Calculated properties

## Si substituting for Al at the Σ7 (321)[-111] symmetric tilt grain boundary in CsCl-type NiAl, one solute atom per 0.92 nm²
r2SCAN meta-GGA results
remark: not checked against measurements
E_seg at the most stable segregation site, relative to a substitutional site in bulk NiAl (negative if bound): -0.53 eV